According to DFT-LDA, rutile TiO2 with 1 Zr for Ti in 8 formula units ((110) film clamped to the lattice of SnO2, space group Cm, the ideal rutile cell's axes a ≤ b) (remark: not checked against measurements; functionals give different space groups; for one orientation of the dopants) has a lattice constant a of 4.575 Å, a lattice constant b of 4.575 Å, a lattice constant c of 3.192 Å, a volume per formula unit of 33.31 Å³ and a largest deviation of a cell angle from 90° of 4.3 degrees.
At the GGA-PBEsol level, Si-doped wurtzite Al0.75Sc0.25N with Si on 6.25% of cation sites and charge-compensating vacancies on 2.08% of cation sites ((0001) film at +3% biaxial strain, one quasi-random Al32Sc12Si3N48 cell) (remark: not checked against measurements) shows a lattice constant a of 3.315 Å and a lattice constant c of 4.793 Å.
According to r²SCAN+rVV10, La-doped, O-deficient anatase TiO2 (2 La_Ti + 1 V_O in 24 f.u.) (lowest arrangement found, stress-free, space group Pmm2, the ideal anatase cell's axes a ≤ b) (remark: not checked against measurements; the anatase cell is partly reconstructed; its symmetry isn't settled) has a lattice constant a of 3.749 Å, a lattice constant b of 3.802 Å, a lattice constant c of 9.785 Å and a volume per formula unit of 34.87 Å³.
At the DFT-LDA level, La-substituted AlN in the layered hexagonal phase, kept flat, with La at 16.7% cation-site occupancy (clamped to the wurtzite phase's (0001) plane at +2% biaxial strain, one quasi-random Al40La8N48 cell) (remark: not checked against measurements) shows a lattice constant a of 3.289 Å and a lattice constant c of 4.746 Å.